First-principles data

At the r²SCAN level, the (001) surface of rock-salt MgS (space group Fm-3m) (10.4 Å film) shows a theoretical minimum direct band gap of 4.016 eV.
At the GGA-PBE level, a (001)-oriented surface of rocksalt AgCl (14.0 Å thick) shows a theoretical minimum direct band gap of 2.307 eV. Experiment gives bulk AgCl (Fm-3m) a smallest direct gap of 5.15 eV.
At the WC level, a (101)-oriented surface of CdCaF₄ (space group No. 123) (12.7 Å thick) shows a theoretical minimum direct band gap of 4.169 eV.
According to GGA-PBE, a two-dimensional (2D) nanosheet of Pt₃HfSe₈ (space group No. 10) (1 layer thick) has a theoretical minimum direct band gap of 0.791 eV.
According to GGA-PBE, the (100) surface of Au4N3F3 (space group C2) (17.9 Å film) (remark: doubtful: the gap is so narrow that the bands may be crossed or inverted) has a theoretical minimum direct band gap of 0.257 eV.
At the HSE06 level, a (111)-oriented surface of C (space group No. 227) (slab thickness 8.2 Å, H-passivated) shows a theoretical minimum direct band gap of 3.538 eV. When bulk C (diamond, Fd-3m) is measured, the smallest direct gap is 7.3 eV (Γ25'v to Γ15c).
At the GGA-PBEsol level, a (110)-oriented surface of zincblende Si₀.₅Ge₀.₅ (space group No. 216) (slab thickness 13.8 Å, H-passivated) shows a theoretical minimum direct band gap of 0.820 eV.
According to GGA-PBEsol, a (112̄0)-oriented surface of AlInScN₃ (space group No. 156) (9.4 Å thick) has a theoretical minimum direct band gap of 0.376 eV.